Calculated properties

Formula & Space group & Case & Theory & Remark & Result \\
\hline
oxygen vacancy with incorporated hydrogen near the interface between amorphous HfO$_{2}$ and the amorphous InGaZnO$_{4}$ beneath it & - & z = 1.9 Å into amorphous HfO$_{2}$, with z = 0 at interface 1 & hybrid DFT (HSE06) & one site in one model; one charge is only metastable; the passivant doesn't stay bonded at the defect; includes a wider rearrangement of the stack; this method missed its lab check & thermodynamic charge-state transition energy (+3/+1) measured from the valence band top of amorphous InGaZnO$_{4}$ 4.00 eV \\
the gas-phase dissociative electron attachment e⁻ + Mo(NtBu)2(NH2) → Mo(NtBu)(NH2)⁻ + NtBu & - & - & B2GP-PLYP-D3(BJ)//ωB97X-D3(BJ) & not checked against measurements; spin-contaminated & thermodynamic energy threshold E$_{thr}$ at 0 K 4.43 eV \\
H$_{2}$O adsorbed on Si-terminated CoSi$_{2}$(111) with 16.1 × 10¹⁴ atoms/cm² of predeposited Si & - & 1.12 nm² surface supercell & r2SCAN+rVV10//rev-vdW-DF2 & the same calculation in rev-vdW-DF2 missed its lab check on clean surfaces; it binds differently on the clean surface & shift in adsorption energy vs. the clean surface (positive if weaker) 0.27 eV \\
free-standing (-111) slab of monoclinic (P21/c) ZrO$_{2}$ with 5 cation layers & - & each surface carrying 1 added H$_{2}$O per 44 Å² & r2SCAN on r2SCAN+rVV10 geometries & not checked against measurements; sensitive to the arrangement of H & magnitude of the vacuum-level offset between the two faces 0.00 eV \\
Al$_{2}$O$_{3}$ (amorphous, F coverage 7.2 nm⁻²) & - & etch step *AlF2 + HCl(g) → *AlF2-Cl + H (on 1 O) (HCl splitting its H-Cl bond), Al site, starting bond distances to F/F/O/O = 1.65/1.72/1.79/1.82 Å, 1.11 nm² cell & transition-state theory on rev-vdW-DF2//r2SCAN+rVV10 & not checked against measurements; one patch of a glass that a learned potential made; one site of one small amorphous model; the surface is metastable, as it has a lower form & common logarithm of the rate in s⁻¹ per empty site for crossing the barrier from the gas at 1 Torr and 250 °C 0.1; common logarithm of the rate in s⁻¹ per empty site for crossing the barrier from the gas at 1 Torr and 600 °C 1.1; log10 of the rate constant in s⁻¹ for reaction from the adsorbed state at 25 °C -1.6; log10 of the rate constant in s⁻¹ for reaction from the adsorbed state at 250 °C 4.4; log10 of the rate constant in s⁻¹ for reaction from the adsorbed state at 600 °C 7.6 \\
monoclinic Al$_{7}$BN$_{8}$ & Cm, monoclinic & vanadium atom occupying an aluminum lattice site, ordered alloy, Wyckoff 4b, NN: 4 N, d$_{avg}$ = 1.90 Å, Δμ$_{i}$ = 0 vs. pure elements & hybrid DFT (HSE06) & a hybrid suits this metal reservoir poorly; not checked against measurements & formation energy with the Fermi level at midgap 1.16 eV; most stable charge state with the Fermi level at midgap 0.00 e; formation energy E$_{f}$ of the defect with charge +2 for a Fermi level at the top of the valence band -3.02 eV; formation energy E$_{f}$ of the defect with charge +1 for a Fermi level at the top of the valence band -1.11 eV; formation energy E$_{f}$ of the defect with charge 0 for a Fermi level at the top of the valence band 1.16 eV; formation energy E$_{f}$ of the defect with charge -1 for a Fermi level at the top of the valence band 5.29 eV \\
O vacancy with added N near the interface of orthorhombic Hf0.5Zr0.5O2(100) on amorphous SiO2 & - & orthorhombic Hf$_{0.5}$Zr$_{0.5}$O$_{2}$ side, distance to interface 1 = 0.7 Å & HISS & one site in one model; includes a wider rearrangement of the stack; its depth differs with its charge; the same calculation in HSE06 missed its lab check & thermodynamic transition level (+4/+3) with respect to the valence band maximum of orthorhombic Hf$_{0.5}$Zr$_{0.5}$O$_{2}$ 2.73 eV \\
zinc-blende Si$_{0.5}$Ge$_{0.5}$ & - & vacant silicon site (Va$_{Si}$), atomically ordered alloy, global-minimum geometry for each charge state q & DD-r2SCAN & not checked against measurements & minimum principal component of the elastic dipole tensor, charge state +1, Fermi level at the valence band maximum (positive for expansion) -6.2 eV; P$_{2}$ (principal elastic dipole components ordered P$_{1}$ ≤ P$_{2}$ ≤ P$_{3}$, positive = expansive), q = +1, E$_{F}$ = E$_{VBM}$ -5.5 eV; maximum eigenvalue of the elastic dipole tensor P$_{ij}$ for q = +1 and E$_{F}$ = E$_{VBM}$ (positive = expansive) 0.6 eV \\
gaseous Si(allyl)Cl3 & - & name: (allyl)trichlorosilane & ωB97X-D3(BJ) & - & largest Cl-Si-allyl angle 136 degrees \\
tetragonal (P42/nmc) Hf$_{0.5}$Zr$_{0.5}$O$_{2}$:Be with Be at a cation-site fraction of 3.12% and compensating V_O at an O-site fraction of 1.56% & - & coherent with the (001) plane of the polar phase at 0% biaxial strain, in its own most stable orientation, one SQS supercell (Zr$_{16}$Hf$_{15}$BeO$_{63}$) & r2SCAN+rVV10 & the tetragonal cell is distorted, and is tetragonal only on average & ECN of O 3.1; average bond length of O 2.107 angstrom \\
AlN(0001) with every outermost Al atom capped, 75% by NH$_{2}$ and 25% by NH$_{3}$ & - & reaction N-H* + MoO2(acac)2 → N-MoO2(acac)* + Hacac (MoO2(acac)2 = bis(acetylacetonato)dioxomolybdenum), 1.00 nm² surface unit cell, gas-phase pressure of 10 Pa & transition-state theory on r2SCAN+rVV10 & this method missed its lab check on sticking probabilities; a higher saddle may lie on the way; an unconfirmed saddle; an upper limit; crowded by its periodic images; from a constrained structure, not a true saddle; other bonds change too; the polar slab has an unscreened field & log10(net TOF / s⁻¹) at 150 °C, without competing reactions -14.0; log10(net TOF / s⁻¹) at 250 °C, without competing reactions -12.0; log10(net TOF / s⁻¹) at 350 °C, without competing reactions -10.6; log10(net TOF / s⁻¹) at 450 °C, without competing reactions -9.6 \\
La atom inserted into amorphous SiO$_{2}$ & - & defect charge 0, energetically preferred site of each cell, arithmetic mean over cells & DFT (r2SCAN) & this method missed its lab check; a learned potential made the glass & distance from La to its nearest neighbor 2.18 angstrom \\
the second transition state in the aqueous cleavage of the Si-O bond of SiF3-OB(OH)3⁻ (a cluster model of borosilicate glass) by water & - & 3 further explicit waters, in pure water, associative path; at this point: H transfer & B3LYP-D4/C-PCM & - & silicon–oxygen separation along the bond to the leaving group 1.629 angstrom; imaginary frequency (absolute value) 666 cm⁻¹ \\
amorphous HfO$_{2}$ film surface with an areal OH density of 6.7/nm² & - & reaction C4H4N* + H* → pyrrole at a full inhibitor layer of pyrrole (bound by pyrrole + OH* → C4H4N* + H2O; 3.3 per nm²), 1.19 nm² surface unit cell & transition-state theory on HSE06-D3(BJ)//r2SCAN+rVV10 & r2SCAN+rVV10 missed its lab check on layers' densities and losses; one patch of a glass that a learned potential made; the loss may only thin the layer & log10(net TOF / s⁻¹) at 150 °C, without competing reactions 5.0; log10(net TOF / s⁻¹) at 250 °C, without competing reactions 7.2; log10(net TOF / s⁻¹) at 350 °C, without competing reactions 8.6; log10(net TOF / s⁻¹) at 450 °C, without competing reactions 9.3 \\
the gas-phase oxidative addition Ru(CO)4 + CH3OH → RuH(CH3O)(CO)4 & - & - & ωB97M-V//ωB97X-D3(BJ) & this method missed its lab check on activation energies & 298 K activation enthalpy for the singlet channel measured from the separated-reactant asymptote 61.5 kJ/mol \\
BO* → B* + O* on Mo(111) & - & - & optB88-vdW//rev-vdW-DF2 & the same calculation in rev-vdW-DF2 missed its lab check & transition-state energy relative to the adsorbed reactant 0.92 eV \\
MoF adsorbed on Mo/Si-terminated tetragonal MoSi2(110) & - & - & RPBE//rev-vdW-DF2 & the same calculation in rev-vdW-DF2 missed its lab check & formation energy relative to Mo(s), HF(g) and H$_{2}$(g) 0.04 eV \\
TiSi(210) surface reaction TiI3* → TiI2* + I* (Si-terminated slab, cell edges b < c < a) & - & - & rev-vdW-DF2 & this method missed its lab check; the top lies below the separated reactants or products & transition-state energy relative to the adsorbed reactant 0.49 eV \\
aqueous cleavage of the Ga-O bond of Ga(OH)2(H2O)-OZn(OH)(H2O)2 (a cluster model of an oxide of In, Ga, Zn or Sn, such as IGZO or ITO) by water & - & neat H₂O, hydrolytic route, 3 added explicit H₂O & ωB97M-V/SMD//B3LYP-D4 & this method missed its lab check; the metal has fewer neighbors than in many solids, so may react far more easily than its film; the metal may hold too few waters; ωB97M-V's barriers on metals are below measured ones; forms with a further bridge, which can be much lower, were left out & ΔG‡ component at 25 °C from the electronic energy in vacuum 104.5 kJ/mol; contribution of implicit solvation to the free energy of activation at 25 °C -53.5 kJ/mol; ΔZPE term of the free-energy barrier ΔG‡ at 25 °C -4.2 kJ/mol; ΔH‡_thermal (25 °C, excl. ZPE) 0.0 kJ/mol; entropic contribution (−TΔS‡) to the Gibbs free energy of activation at 25 °C -0.6 kJ/mol \\
oxygen vacancy in amorphous indium–gallium oxide (In:Ga atomic ratio 2:1) & - & 180-atom supercell, sample 1 & DD-PBE0 + transition-state theory with r2SCAN prefactors & a learned potential made the glass; not checked against measurements & lg(D / cm² s⁻¹) at 100 °C for q = +2 -17.5; lg(D / cm² s⁻¹) at 200 °C for q = +2 -14.0; lg(D / cm² s⁻¹) at 300 °C for q = +2 -11.7; lg(D / cm² s⁻¹) at 400 °C for q = +2 -10.0 \\
CH$_{2}$C(CH$_{2}$)N on Ni-terminated delta-Ni$_{2}$Si(100) (axes b < a < c) & - & - & r2SCAN+rVV10//rev-vdW-DF2 & the same calculation in rev-vdW-DF2 missed its lab check & E$_{form}$ (ref. CH$_{4}$(g), NH$_{3}$(g), H$_{2}$(g)) 3.41 eV \\
decomposition of chemisorbed or physisorbed Al(CH$_{3}$)$_{2}$F to surface-bound Al(CH$_{3}$)$_{2}$ and F on Al/Ir-terminated IrAl(110) & - & - & r2SCAN+rVV10//rev-vdW-DF2 & this method puts whole depositions too far uphill & energy of reaction with all species adsorbed separately 1.15 eV \\
zinc oxide & - & gold atom occupying a zinc lattice site (Au$_{Zn}$), charge 0, spin 1/2, about Cs symmetry, nucleus: Au with 3 O at 2.04 to 2.25 Å, part of the defect and with the most spin & DD-PBE0 on HSE06 geometries & transition-metal guests' couplings missed their lab check; the orbital term is left out, and may be large & isotropic HFCC of gold-197 165 MHz; gold-197 anisotropic hf parameter b (A∥ = a + 2b) -18.4 MHz \\
the gas-phase protolysis NbI5 + N2H4 → Nb(NH2NH)I4 + HI & - & - & r2SCAN-D4//ωB97X-D3(BJ) & the same calculation in ωB97M-V missed its lab check on activation energies & ΔH$_{TS}$ (298 K, singlet, step 1 of 2, vs. separated reactants) -55.4 kJ/mol \\